First-principles data

Task: estimate the rev-vdW-DF2 result for Al(CH3)(ads) on Cu(111) (in-plane cell area 0.9 nm²).
Answer: work function Φ at 7.8 nm⁻² 4.27 eV, average net Bader charge on each adsorbate at 7.8 nm^-2 0.93 e, work function Φ at 8.9 nm⁻² 4.29 eV, average net Bader charge on each adsorbate at 8.9 nm^-2 0.80 e, work function Φ at 10.0 nm⁻² 4.41 eV and average net Bader charge on each adsorbate at 10.0 nm^-2 0.73 e

Task: estimate the r²SCAN+rVV10 result for the band of the rock of CH3 bonded to N (the 4th highest in wavenumber of 4 such; one mode per cell) at the reacting site after the step SiMe3(NMe2) → SiMe3* + NMe2* on bare AlN(10-10) (in-plane cell area of 0.9 nm²) (remark: the product may have lower forms).
Answer: harmonic wavenumber 1064 cm⁻¹ and harmonic wavenumber after deuteration (H → D) 820 cm⁻¹

Q: What does PBEsol give for Ni grain-boundary diffusion in fcc Al along the Σ5 (210)[001] symmetric tilt boundary (remark: the same calculation in r2SCAN missed its lab check)?
A: The activation energy for diffusion along [001] (including any defect formation energy) is 1.07 eV, the activation energy for diffusion along [1-20] (including any defect formation energy) is 1.15 eV, the activation energy in the easiest direction minus the bulk value is -0.56 eV and the minimum Q_gb plus segregation energy, relative to lattice diffusion is -1.55 eV.

Q: What does r2SCAN give for interstitial niobium (Nb_i) in diamond cubic elemental silicon in #227 (most stable geometry for each charge state)?
A: The P_min (q = 0), lowest principal value of the elastic dipole tensor P_ij (P > 0 for expansion) is 4.1 eV, the median of the three elastic dipole tensor eigenvalues for the defect with charge 0 (positive when the crystal tends to expand) is 4.1 eV and the largest principal value of the elastic dipole tensor in charge state 0 (positive for lattice expansion) is 5.3 eV.

Q: What does PBE0-D3(BJ) give for the gas-phase reaction Ru(PhEt)(tBu-dad) → Ru(PhEt) + tBu-dad (PhEt: ethylbenzene, tBu-dad: 1,4-di-tert-butyl-1,4-diazabutadiene) (remark: not checked against measurements; the functionals disagree widely)?
A: The ΔH_diss(298 K) of the bond is 333.3 kJ mol⁻¹ and the reaction entropy at 298 K and 1 bar is 243 J/(mol K).

Q: What does DD-r²SCAN give for carbon replacing oxygen (CO) in β-gallium sesquioxide in #12 (3-fold Ga-coordinated O site, mean distance 1.91 Å, total magnetic moment 1 μB for q = +3 and 0 μB for q = +2, metastable configuration for q = +2) (remark: it has rearranged away from the named sites; one charge is never the lowest (negative U); the host also self-traps holes; such values missed their lab check)?
A: The emission FWHM at 0 K for hole capture in charge state +2 is 0.55 eV.

Task: estimate the transition-state theory on ωB97M-V//r²SCAN+rVV10 result for Mo(CO)6 adsorbed on a full inhibitor layer of hexafluoroacetylacetone (enol) (bound by Hhfac + NH2* → C5HO2F6* + NH3; 1.7 per nm²), less one molecule per cell, on NH2/NH-terminated amorphous Si3N4 (4.3 NH2/nm², 4.3 NH/nm²) (A = 1.16 nm² per cell) (remark: not checked against measurements; one patch of a glass that a learned potential made; the slab has a lower form; with estimated vibrations).
Answer: E_a(molecular desorption, 250 °C) in the Arrhenius rate law 0.68 eV, log10(k_des/s⁻¹) for molecular desorption at 150 °C 8.3, log10(k_des/s⁻¹) for molecular desorption at 250 °C 9.9 and log10(k_des/s⁻¹) for molecular desorption at 350 °C 10.9

Task: estimate the TASK on r²SCAN geometries result for InAs (F-43m) at 6.25% Te occupancy of the As site (1.1×10²¹ Te atoms per cm³) (without spin-orbit coupling, r2SCAN+rVV10 cell size and shape kept as before doping, periodically spaced neutral dopants) (remark: not checked against measurements).
Answer: n/N_D 1

Task: estimate the r2SCAN result for an extra H atom in amorphous Ti42Si8N50 (in one cell, at the highest saddle of the easiest endless path, with nearby atoms N 1.51, Ti 1.88, Si 1.94 Å away) (remark: a learned potential made the glass).
Answer: q_Bader(H) -0.05 e, approximate V̄_H per atom 1.1 Å3 and maximum host-atom displacement (N atom) 0.19 Å

Task: estimate the r2SCAN result for β-LiSn in I41/amd (r2SCAN structure).
Answer: v_F (Fermi-surface average) 9.51 ×10⁵ m/s

Task: estimate the LC-ωPBE-D3(BJ)/SMD//B3LYP-D4 with no outer waters result for the aqueous equilibrium [GaF4(H2O)2]⁻ + F⁻ ⇌ [GaF5]²⁻ + 2 H2O (remark: the same calculation in ωB97M-V/SMD missed its lab check; the method's mean absolute error on like measurements is 8.8 log units).
Answer: log₁₀ K_bind (25 °C) 13.0

Task: estimate the PBEsol ΔSCF on r²SCAN+rVV10 geometries result for a surface Si atom (bonded to 4 Ni and Si, and to O of the adsorbate; 0.1 Å above the adsorbate-free surface's top heavy atom) beside intact adsorbed COS on bare NiSi(010), in the setting Pnma, whose b is the shortest axis (coverage 0.89 per nm²) (remark: its lab check passed, but had no case like this; the thin slab distorts; the surface is metastable, as it has a lower form).
Answer: BE(Si 2p3/2) relative to the Fermi edge with single-line experimental calibration 100.10 eV and XPS chemical shift of Si 2p3/2 from the substrate component 0.33 eV

Task: estimate the r2SCAN result for carbon replacing oxygen neighboring interstitial copper (C_O–Cu_i) in low quartz (silicon(IV) oxide) (charge -1, C1 symmetry, atom: the defect's C, with 3 Si as neighbours).
Answer: Einstein frequency along the stiffest axis (all other atoms fixed) 1050 cm⁻¹, single-atom vibrational frequency along the axis of intermediate stiffness with all other atoms frozen 974 cm⁻¹ and Einstein-oscillator wavenumber ν̃_E for one atom vibrating along its axis of smallest force constant in an otherwise rigid lattice 394 cm⁻¹

Q: What does rev-vdW-DF2 on r²SCAN+rVV10 geometries give for the reaction Si-O + HBr → Si-Br + H-O of one molecule with one Si-O bond in PSG with a cation fraction P/(P + Si) of 1/9 (model Si32P4O74) (local geometry of one site selected for a low transition state: Si–O 1.63 Å, Si–O–Si 126°, 4 O nearest neighbours at the attacked Si, 2 Si at the leaving O) (remark: barely checked against measurements; the glass is a bond-switching model; probably about 0.2 eV too low, to judge by coupled cluster on molecules; the attacked bond doesn't fully break)?
A: The saddle-point energy (isolated molecule + pristine glass taken as zero) is 0.83 eV and the energy barrier relative to the most stable pre-reaction complex at the bond is 1.15 eV.

Q: What does r²SCAN+rVV10 give for Fe adatom on free-standing O-doped 1H-MoTe2 monolayer (one upper-face Te replaced by O) (remark: not checked against measurements; a trap on the path costs more to leave; from below, a trap on the path costs more to leave; assumes that the spin changes freely)?
A: The through-sheet diffusion barrier from above, starting at the landing site is 0.78 eV and the permeation barrier through the sheet from the lower side, relative to the adsorption site where the atom lands is 0.23 eV.

Task: estimate the LAK ΔSCF on r²SCAN geometries result for an In atom (neighbours O at 2.04, 2.15, 2.16, 2.23 and 2.38 Å; nearest metal Zn at 3.08 Å; 2.85 Å from the defect) at interstitial H (charge +1; as a hydroxyl; nearest metals In at 2.5 Å, Zn at 2.5 Å, Zn at 2.5 Å, Zn at 2.7 Å and In at 2.8 Å) in a-InGaZnO (In:Ga:Zn = 1:1:4) (remark: not checked against measurements; a learned potential made the glass; includes a lasting rearrangement of the glass; without the cell's charged background, about 0.2 eV higher per unit of positive charge).
Answer: In 3d core-level shift (CLS) from the mean In binding energy in the pristine film 0.11 eV

Task: estimate the RPBE on r²SCAN geometries result for solute Pt atoms in tantalum disilicide in #180 (chemical potentials bounded by the elemental phases or spontaneous vacancy formation, competing compounds not considered) (remark: not checked against measurements).
Answer: equilibrium interstitial diffusion activation energy Q in the Ta-rich limit, measured from its lowest-energy site 4.54 eV and equilibrium interstitial diffusion activation energy Q in the Si-rich limit, measured from its lowest-energy site 3.87 eV

Q: What does r2SCAN give for F occupying the oxygen site in amorphous 2:1:3 In-Ga-Zn oxide (charge -1, as a fluoride ion, with two electrons trapped near it, with F bonded to Ga at 1.90 Å, Zn at 2.05 Å, Zn at 2.25 Å) (remark: a learned potential made the glass; in a larger cell the conduction band may take its electrons)?
A: The wavenumber of the highest harmonic normal mode of the defect in a frozen host is 430 cm⁻¹ and the q_Bader of that F is -0.79 e.

Q: What does r²SCAN-D4//ωB97X-D3(BJ) give for the gas-phase dissociative electron attachment e⁻ + Zr(CH2tBu)Cl3 → ZrCl3⁻ + CH2tBu (remark: not checked against measurements; a ground state's spin is unsure)?
A: The thermochemical threshold at 0 K is 1.43 eV.

Task: estimate the PBEsol ΔSCF on r²SCAN geometries result for a Hf atom (bonded to 7 O at 2.04 to 2.40 Å; 3.0 Å into the orthorhombic Hf0.5Zr0.5O2 from the electrode's outer plane that the polarization points away from) in a stack of orthorhombic Hf0.5Zr0.5O2 capacitor with W(001) electrodes and 6.0 excess oxygen atoms per nm² (remark: atoms' shifts narrowly missed their lab check; one small model of the interface; the stack has a lower, rebuilt form; the shift's zero is unsure by a few tenths of an eV; the frozen core made Hf's shifts 21% too large in test molecules).
Answer: Hf 4f XPS chemical shift referenced to the mean line of atoms 3 to 5.5 Å from the metal in orthorhombic Hf0.5Zr0.5O2 -0.16 eV, initial-state part of the Hf 4f shift (relative to the mean line 3 to 5.5 Å from the metal in the orthorhombic Hf0.5Zr0.5O2) -0.16 eV and final-state (screening) part of the Hf 4f shift (relative to the mean line 3 to 5.5 Å from the metal in the orthorhombic Hf0.5Zr0.5O2) 0.00 eV

Task: estimate the harmonic transition-state theory on optB88-vdW//rev-vdW-DF2 result for the surface dissociation step AlHCl* + * → AlCl* + H* on Al/Ir-terminated IrAl(110) (remark: the same calculation in rev-vdW-DF2 missed its lab check on barriers; a bond is so stretched that an adsorbate may be little more than its pieces).
Answer: log10 of the rate constant of the forward reaction in s⁻¹ at 200 °C 12.0, log10 of the rate constant of the forward reaction in s⁻¹ at 300 °C 12.2 and log10 of the rate constant of the forward reaction in s⁻¹ at 400 °C 12.4

Task: estimate the ωB97M-V/SMD//B3LYP-D4 result for the aqueous cleavage of the Ge-H bond of GeH(GeH3)2-H (a cluster model of germanium) by two HF (3 additional explicit water molecules, 1 M preassociated etchant, direct pathway without adduct formation) (remark: this method missed its lab check; the change with temperature is unreliable; ωB97M-V's barriers for Ge and SiGe are far above those from measured etch rates).
Answer: maximum Gibbs energy rise from the reactants or any minimum to a later transition state at 80 °C 149.0 kJ mol⁻¹ and per-bond log10 TST rate (rate in s⁻¹) for 1 M preassociated etchant at T = 80 °C -9.2

Task: estimate the r²SCAN-D4//ωB97X-D3(BJ) result for the gas-phase dissociative ionization e⁻ + W(NtBu)2(NMe2) → W(NtBu)2 + NMe2⁺ + 2 e⁻ (remark: not checked against measurements; a ground state's spin is unsure; the ion is taken intact, though it has a lower isomer).
Answer: thermochemical threshold at 0 K 12.48 eV

Q: What does PBEsol ΔSCF on r²SCAN geometries give for interstitial tungsten (W_i) in zincblende gallium monoarsenide (charge 0, atom: Ga with 4 As at 2.41 to 2.50 Å and 1 W at 2.56 Å, 2.6 Å from the defect) (remark: such values missed their lab check, which had only other elements; one k-point can split like atoms by about 0.3 eV)?
A: The Ga 2p core-level binding energy shift from the defect-free crystal is -0.18 eV.